Computed values

HISS run on oxygen vacancy with incorporated selenium near the interface between amorphous Al2O3 and the amorphous InGaZnO4 beneath it, within non-crystalline Al2O3, 0.6 Å from interface no. 1 (remark: one site in one model; a lower structure may be missing; the passivant doesn't stay bonded at the defect; includes a wider rearrangement of the stack; its depth differs with its charge; not checked against measurements) finished: passivation reaction energy (negative if exothermic) exchanging atoms with trigonal Se (Fermi level at mid-gap of amorphous InGaZnO4) = 1.70 eV, passivation reaction energy (negative if exothermic) from H2Se, releasing H2 (Fermi level at mid-gap of amorphous InGaZnO4) = 1.73 eV
ωB97M-V//ωB97X-D3(BJ) run on the gas-phase dissociative ionization e⁻ + Si(CH2SiMe3)(OMe)3 → Si(OMe)3 + CH2SiMe3⁺ (rearranged) + 2 e⁻ (remark: not checked against measurements) finished: thermochemical threshold energy at 0 K = 10.66 eV